Computed values

rhombohedral WS2 (applied [1-100]–[11-20] shear of +4.5%) was studied in HSE06+D3(BJ), where its computed VBM–CBM gap equals 1.59 eV. As measured, unstrained WS2 (3R, R3m) has an optical gap of 2.07 eV. HfIrAuIn [#216] was studied in rMS-RPBEl, where its computed VBM–CBM gap equals 0.00 eV. GaAl3As3Sb [Pmm2] was studied in HSE06, where its computed VBM–CBM gap equals 1.58 eV. Within r2SCAN, B20 PtAl [P213] (+1.6% biaxial strain in the (111) plane) (remark: without LO-TO splitting) is found to have a highest optical phonon frequency at Γ of 336 cm-1. Within SCAN, RhSn [#194] (remark: doubtful) is found to have an average band velocity magnitude at EF of 8.092 10⁵ m/s. SrAg2Te2 [#164] was studied in HISS+SOC, where its computed VBM–CBM gap equals 1.82 eV. Li2InAlSeS3 [#1] (+1.6% (001) biaxial strain) was studied in r2SCAN (remark: without LO-TO splitting), where its highest optical phonon frequency at Γ equals 430 cm-1. Within HSE06, W2Al [I4/mmm] (on the lattice of V2Al) is found to have a computed VBM–CBM gap of 0.00 eV.